With DFT-LDA, we obtain for CaCoNiSi2 (space group I-4m2) an average DOS within approximately ±0.2 eV of the Fermi level of 0.712 states/eV per atom, a Hill-averaged shear modulus GH of 65.86 GPa, a Hill-averaged Young's modulus of 168.4 GPa, an elastic tensor component C11 of 207.0 GPa, an elastic tensor component C12 of 65.37 GPa and an elastic tensor component C13 of 99.76 GPa.
Calculations on Ti2MnIr2PdAl2 (space group P-4m2, no. 115) ((001) in-plane biaxial strain of +1.6%) with r²SCAN yield an average DOS within approximately ±0.2 eV of the Fermi level of 0.324 states/eV per atom and a ⟨σ∥⟩ (tension positive) of 4.085 GPa.
Calculations on CoFe2Zn (space group P4mm, no. 99) with MVS yield an average DOS within approximately ±0.2 eV of the Fermi level of 0.719 states/eV per atom, a Fermi velocity averaged over the Fermi surface of 2.862 10⁵ m/s, a spin polarisation of the electronic states near the Fermi level of -61.49 % and a max. atomic spin moment ms of 2.853 Bohr magnetons.
Calculations on ErZrBi (space group P4/nmm, no. 129) with HSE (remark: doubtful) yield an average DOS within approximately ±0.2 eV of the Fermi level of 1.237 states/eV per atom.
Calculations on MAX-phase Zr2InN ((0001) in-plane biaxial strain of -1.6%) with r²SCAN yield an average DOS within approximately ±0.2 eV of the Fermi level of 0.384 states/eV per atom, a strain energy of 7.080 meV/atom and a ⟨σ∥⟩ (tension positive) of -4.314 GPa.
With r2SCAN+rVV10, we obtain for YInSTe (space group R-3m, no. 166) an average DOS within approximately ±0.2 eV of the Fermi level of 0.095 states/eV per atom.
With HSE, we obtain for Ga5N3PAs (space group R3m) (remark: doubtful) an average DOS within approximately ±0.2 eV of the Fermi level of 0.045 states/eV per atom.
Calculations on Ag (space group Im-3m, no. 229) (at p = 2.5 GPa) with SCC-DFTB (tight binding) yield an average DOS within approximately ±0.2 eV of the Fermi level of 0.345 states/eV per atom and a Fermi velocity averaged over the Fermi surface of 11.58 10⁵ m/s.
Calculations on Zr2FeSi2 (space group C2/m, no. 12) with AM05 yield an average DOS within approximately ±0.2 eV of the Fermi level of 0.566 states/eV per atom.
Calculations on Sn3S2Te4 (space group P3m1, no. 156) with r2SCAN+rVV10 yield an average DOS within approximately ±0.2 eV of the Fermi level of 0.218 states/eV per atom.
Calculations on 1T-TiSe2 (space group P-3m1, no. 164) (+1.5% strain applied along the [11-20] axis) with LDA+SOC yield an average DOS within approximately ±0.2 eV of the Fermi level of 0.345 states/eV per atom and a Fermi velocity averaged over the Fermi surface of 3.397 10⁵ m/s.
Calculations on EuPtAl2 (space group Cmcm, no. 63) with r²SCAN yield an average DOS within approximately ±0.2 eV of the Fermi level of 1.211 states/eV per atom, a spin polarisation of the electronic states near the Fermi level of 67.90 % and a max. atomic spin moment ms of 6.481 Bohr magnetons.
With r²SCAN, we obtain for ordered ScTe0.5S0.5 (space group R3m, no. 160) (+2% biaxial strain in (10-10), no Poisson relaxation) (remark: doubtful: the k-mesh, or the interpolation on it, may be too coarse) an average DOS within approximately ±0.2 eV of the Fermi level of 0.240 states/eV per atom and a Fermi velocity averaged over the Fermi surface of 2.659 10⁵ m/s.
Calculations on MoRu5 (space group Cmmm, no. 65) with HSE yield an average DOS within approximately ±0.2 eV of the Fermi level of 0.789 states/eV per atom.
With r²SCAN, we obtain for ZnSnS (space group P3m1, no. 156) (in the HgSnS lattice) an average DOS within approximately ±0.2 eV of the Fermi level of 0.368 states/eV per atom and a Fermi velocity averaged over the Fermi surface of 5.383 10⁵ m/s.
Calculations on URhAl (space group P-62m, no. 189) (+0.75% strain applied along the [0001] axis) with optB88-vdW yield an average DOS within approximately ±0.2 eV of the Fermi level of 1.583 states/eV per atom, a spin polarisation of the electronic states near the Fermi level of 48.49 % and a max. atomic spin moment ms of 1.791 Bohr magnetons. Experiment gives unstrained URhAl (ZrNiAl type, P-62m) an ordered moment of 0.94 μB (for U, polarized neutron diffraction).
With HSE03, we obtain for W3Ag2Ni (space group P4/mmm, no. 123) an average DOS within approximately ±0.2 eV of the Fermi level of 0.637 states/eV per atom, a Hill-averaged shear modulus GH of 68.25 GPa, a Hill-averaged Young's modulus of 185.7 GPa, an elastic tensor component C11 of 441.2 GPa, an elastic tensor component C12 of 119.0 GPa and an elastic tensor component C13 of 150.2 GPa.
Calculations on ordered Ge1.5Si1.5C2 (space group R3m, no. 160) with rev-vdW-DF2 yield an average DOS within approximately ±0.2 eV of the Fermi level of 0.222 states/eV per atom.
Calculations on UCo5Si3 (space group P4/mmm, no. 123) ((001) in-plane biaxial strain of +1.5%) with r²SCAN (remark: doubtful) yield an average DOS within approximately ±0.2 eV of the Fermi level of 0.490 states/eV per atom, a spin polarisation of the electronic states near the Fermi level of -4.81 %, a max. atomic spin moment ms of 2.219 Bohr magnetons, a strain energy of 5.322 meV/atom and a ⟨σ∥⟩ (tension positive) of 4.346 GPa.
Calculations on VMo5Sn2 (space group P-4m2, no. 115) with GGA-PBEsol yield an average DOS within approximately ±0.2 eV of the Fermi level of 0.573 states/eV per atom.
Calculations on Ta3NbW2Ag2 (space group Pmm2) with HSE12s yield an average DOS within approximately ±0.2 eV of the Fermi level of 0.700 states/eV per atom.
Calculations on Y2Al3Si2 (space group C2/m) (-1.2% biaxial strain in the (100) plane) with mBEEF yield an average DOS within approximately ±0.2 eV of the Fermi level of 0.271 states/eV per atom.
Calculations on Re3Ir (space group Pm-3m) with SCAN yield an average DOS within approximately ±0.2 eV of the Fermi level of 0.661 states/eV per atom and a Fermi velocity averaged over the Fermi surface of 6.145 10⁵ m/s.
Calculations on Ta2W3 (space group R-3m, no. 166) (-3% strain applied along the [0001] axis) with GGA-PBEsol yield an average DOS within approximately ±0.2 eV of the Fermi level of 0.507 states/eV per atom, a strain energy of 15.78 meV/atom and a uniaxial stress (+ tensile, − compressive) of -10.29 GPa.
With vdW-DF2, we obtain for Hf5Se4 (space group I4/m, no. 87) (in the Hf5Te4 lattice) an average DOS within approximately ±0.2 eV of the Fermi level of 0.637 states/eV per atom.
With WC, we obtain for Yb3InC (space group Pm-3m, no. 221) (uniaxially strained by -1.5% along [111], zero transverse strain) (remark: doubtful: differences from other cells or methods may come from unequal k-meshes, smearings or other settings) an average DOS within approximately ±0.2 eV of the Fermi level of 2.771 states/eV per atom.
Calculations on Au4Ga3Bi3 (space group P3m1, no. 156) ((0001) in-plane biaxial strain of -0.5%) with r²SCAN yield an average DOS within approximately ±0.2 eV of the Fermi level of 0.398 states/eV per atom, a strain energy of 0.340 meV/atom and a ⟨σ∥⟩ (tension positive) of -0.467 GPa.
Calculations on W3GeSi5 (space group I4mm) with GGA-PBEsol yield an average DOS within approximately ±0.2 eV of the Fermi level of 0.105 states/eV per atom.
Calculations on Ti4MoGeSi2 (space group Imm2, no. 44) ((001) in-plane biaxial strain of -1.2%) with GGA-PBEsol yield an average DOS within approximately ±0.2 eV of the Fermi level of 0.650 states/eV per atom, a strain energy of 2.391 meV/atom and a ⟨σ∥⟩ (tension positive) of -2.284 GPa.
Calculations on V3Pd (space group Pm-3m, no. 221) with AM05 yield an average DOS within approximately ±0.2 eV of the Fermi level of 1.605 states/eV per atom and a Fermi velocity averaged over the Fermi surface of 2.764 10⁵ m/s.
With GGA-PBEsol, we obtain for NiSbSn (space group R-3m) (-1% biaxial strain in the (0001) plane) an average DOS within approximately ±0.2 eV of the Fermi level of 0.536 states/eV per atom, a strain energy of 0.379 meV/atom and a ⟨σ∥⟩ (tension positive) of -0.314 GPa.
With r²SCAN, we obtain for Fe2Pt5Zn (space group I4/mmm, no. 139) (in the Fe2Ni5Zn lattice) an average DOS within approximately ±0.2 eV of the Fermi level of 0.560 states/eV per atom, a spin polarisation of the electronic states near the Fermi level of 15.64 % and a max. atomic spin moment ms of 2.703 Bohr magnetons.